Computed values

At the HSE06-D3(BJ)//r2SCAN+rVV10 level, the reaction Cu* + Br* + HCl(g) → Cu vacancy + CuCl(g) + HBr(g) at a top Cu atom (originally bonded to 3 Br) on CuBr(110) (1.78 nm² cell) (remark: r2SCAN+rVV10 missed its lab check on which materials etch; the whole slab distorted, so it may not be the real surface) shows a net reaction energy per atom removed of 3.41 eV.
At the ωB97M-V//r2SCAN+rVV10 level, the reaction Ti* + 4 F* + 3 SiI4(g) → Ti vacancy + TiFI3(g) + 3 SiFI3(g) at a top Ti atom (originally bonded to 4 O and 2 F) on fluorinated anatase TiO₂ (101) slab with 10.3 F atoms per square nanometre (periodic surface cell, 1.16 nm² in area) (remark: r2SCAN+rVV10 missed its lab check on which materials etch) shows a net reaction energy per atom removed of 3.00 eV.
At the RPBE//r2SCAN+rVV10 level, the reaction Al* + 3 F* + 3 iPrOH(g) → Al vacancy + Al(OiPr)3(g) + 3 HF(g) at a top Al atom (originally bonded to 6 F) on 6-fold site of α-AlF₃(011̄2) (periodic surface cell, 1.92 nm² in area) (remark: r2SCAN+rVV10 missed its lab check on which materials etch) shows a net reaction energy per atom removed of 5.07 eV.
At the rev-vdW-DF2//r2SCAN+rVV10 level, the etch reaction CuCl(s) + DME(g) → CuCl(DME)(g) (DME = 1,2-dimethoxyethane) of CuCl bulk phase (F-43m) (remark: only r2SCAN+rVV10 has a lab check's verdict) shows a net reaction energy per atom removed of 0.77 eV.
According to r2SCAN+rVV10, the reaction Mg* + 2 F* + Htfac(g) → Mg vacancy + MgF(tfac)(g) + HF(g) (tfac = trifluoroacetylacetonate) at a top Mg atom (originally bonded to 5 F) on MgF2(110) (1.58 nm² cell) (remark: this method missed its lab check on which materials etch) has a net reaction energy per atom removed of 5.35 eV.
According to r2SCAN+rVV10, the reaction Mn* + 2 Cl* + H(Me2amd)(g) → Mn vacancy + MnCl(Me2amd)(g) + HCl(g) (Me2amd = N,N'-dimethylacetamidinate) at a top Mn atom (originally bonded to 5 Cl) on (101̄4) MnCl₂ (periodic surface cell, 1.58 nm² in area) (remark: this method missed its lab check on which materials etch) has a net reaction energy per atom removed of 3.19 eV.
According to r2SCAN+rVV10, the etch reaction NiF2(s) + 2 pyridine(g) → NiF2(py)2(g) (py = pyridine) of NiF₂ bulk phase (P42/mnm) (remark: a structure isn't fully relaxed; another spin state is close in energy) has a net reaction energy per atom removed of 0.60 eV.
At the r2SCAN+rVV10 level, the reaction Zr* + 4 F* + Hdmae(g) → ZrF3(dmae)(g) + HF(g) (dmae = 2-dimethylaminoethoxide) at the added Zr atom (originally bonded to 6 F) on β-ZrF₄(100) with one added ZrF₄ unit (periodic surface cell, 1.54 nm² in area) (remark: this method missed its lab check on which materials etch) shows a net reaction energy per atom removed of 1.75 eV.
According to r2SCAN+rVV10, the reaction Cd* + 2 F* + 2 SiBr4(g) → Cd vacancy + CdBr2(g) + 2 SiFBr3(g) at a top Cd atom (originally bonded to 7 F) on (111) CdF₂ (periodic surface cell, 1.50 nm² in area) (remark: this method missed its lab check on which materials etch) has a net reaction energy per atom removed of 1.53 eV.
According to r2SCAN+rVV10, the reaction Zn* + 2 F* + 2 SiCl4(g) → Zn vacancy + ZnCl2(g) + 2 SiFCl3(g) at a top Zn atom (originally bonded to 5 F) on (101) ZnF₂ (periodic surface cell, 1.32 nm² in area) (remark: this method missed its lab check on which materials etch) has a net reaction energy per atom removed of 1.32 eV.
At the HSE06-D3(BJ)//r2SCAN+rVV10 level, the etch reaction GaF3(s) + pyridine(g) → GaF3(py)(g) (py = pyridine) of GaF₃ bulk phase (R-3c) (remark: only r2SCAN+rVV10 has a lab check's verdict) shows a net reaction energy per atom removed of 0.76 eV.
According to RPBE//r2SCAN+rVV10, the reaction Hf* + 4 F* + 2 N2H4(g) → Hf vacancy + HfF4(N2H4)2(g) at a top Hf atom (originally bonded to 6 F) on (100) HfF₄ (periodic surface cell, 1.52 nm² in area) (remark: not checked against measurements) has a net reaction energy per atom removed of -0.52 eV.
According to HSE06-D3(BJ)//r2SCAN+rVV10, the reaction Ca* + 2 F* + HCOOH(g) → Ca vacancy + CaF(HCOO)(g) + HF(g) at a top Ca atom (originally bonded to 7 F) on (111) CaF₂ (periodic surface cell, 1.52 nm² in area) (remark: r2SCAN+rVV10 missed its lab check on which materials etch) has a net reaction energy per atom removed of 6.00 eV.
At the HSE06-D3(BJ)//r2SCAN+rVV10 level, the reaction Sn* + 4 F* + 4 iPrOH(g) → Sn vacancy + Sn(OiPr)4(g) + 4 HF(g) at a top Sn atom (originally bonded to 5 O and 1 F) on fluorinated rutile SnO₂ (110) facet with 9.3 × 10¹⁴ F atoms/cm² (periodic surface cell, 1.29 nm² in area) (remark: r2SCAN+rVV10 missed its lab check on which materials etch; sensitive to the slab's thickness) shows a net reaction energy per atom removed of 6.61 eV.
According to rev-vdW-DF2//r2SCAN+rVV10, the etch reaction LaCl3(s) + HCOOH(g) → LaCl2(HCOO)(g) + HCl(g) of LaCl₃ bulk phase (P63/m) (remark: only r2SCAN+rVV10 has a lab check's verdict) has a net reaction energy per atom removed of 2.95 eV.
According to rev-vdW-DF2//r2SCAN+rVV10, the etch reaction 1/2 Ga2O3(s) + 3 Hdmae(g) → Ga(dmae)3(g) + 1.5 H2O(g) (dmae = 2-dimethylaminoethoxide) of Ga₂O₃ bulk phase (C2/m) (remark: only r2SCAN+rVV10 has a lab check's verdict) has a net reaction energy per atom removed of 0.30 eV.
At the HSE06-D3(BJ)//r2SCAN+rVV10 level, the reaction Y* + 3 F* + 2 HCl(g) → YFCl2(g) + 2 HF(g) at the added Y atom (originally bonded to 6 F) on YF₃(010) carrying one additional YF₃ formula unit (periodic surface cell, 1.66 nm² in area) (remark: r2SCAN+rVV10 missed its lab check on which materials etch) shows a net reaction energy per atom removed of 3.26 eV.
At the RPBE//r2SCAN+rVV10 level, the reaction Pd* + 2 Cl* + DME(g) → Pd vacancy + PdCl2(DME)(g) (DME = 1,2-dimethoxyethane) at a top Pd atom (originally bonded to 4 Cl) on (110) facet of α-PdCl₂ (periodic surface cell, 1.55 nm² in area) (remark: not checked against measurements) shows a net reaction energy per atom removed of 1.29 eV.
According to r2SCAN+rVV10, the reaction Ca* + 2 CH3OH(g) → Ca vacancy holding 2 H + Ca(OCH3)2(g) at a top Ca atom (originally bonded to 5 O) on adsorbate-free CaO(100) (periodic surface cell, 1.37 nm² in area) (remark: this method missed its lab check on which materials etch) has a net reaction energy per atom removed of 1.96 eV.
According to HSE06-D3(BJ)//r2SCAN+rVV10, the etch reaction CuCl2(s) + 2 Hacnac(g) → Cu(acnac)2(g) + 2 HCl(g) (acnac = 4-iminopent-2-en-2-olate) of CuCl₂ bulk phase (C2/m) (remark: only r2SCAN+rVV10 has a lab check's verdict) has a net reaction energy per atom removed of 1.66 eV.
According to rev-vdW-DF2//r2SCAN+rVV10, the reaction Zr* + 4 F* + H2(g) → Zr vacancy + ZrHF3(g) + HF(g) at a top Zr atom (originally bonded to 6 F; already out on the surface, 6.4 Å from its lattice site) on F-terminated m-ZrO₂(1̄11) (18.0 F nm⁻²) (on a reconstructed surface, cell area 1.33 nm²) (remark: r2SCAN+rVV10 missed its lab check on which materials etch; the surface has many rebuilt forms, and lower ones may exist; the surface is metastable, as it has a lower form) has a net reaction energy per atom removed of 4.21 eV.
According to HSE06-D3(BJ)//r2SCAN+rVV10, the etch reaction SnF4(s) + 2 CH3SH(g) → SnF2(SCH3)2(g) + 2 HF(g) of SnF₄ bulk phase (I4/mmm) (remark: only r2SCAN+rVV10 has a lab check's verdict) has a net reaction energy per atom removed of 1.00 eV.
At the RPBE//r2SCAN+rVV10 level, the reaction Al* + 3 F* + 3 CH3COOH(g) → Al vacancy + Al(CH3COO)3(g) + 3 HF(g) at a top Al atom (originally bonded to 3 O and 3 F) on fluorinated α-phase Al₂O₃(0001) with 15.3 F per square nanometre (periodic surface cell, 1.37 nm² in area) (remark: r2SCAN+rVV10 missed its lab check on which materials etch) shows a net reaction energy per atom removed of 2.62 eV.